First-principles data

rev-vdW-DF2 run on TiI4 adsorbed on Al-terminated γ-TiAl(110) precovered with 6.6 C2H5 per nm², lateral cell area: 1.37 nm² (remark: the surface itself rearranges; the program warned about an electronic state; may include a further rebuilding of the surface) finished: longest Ti-I bond length within the adsorbate = 2.57 Å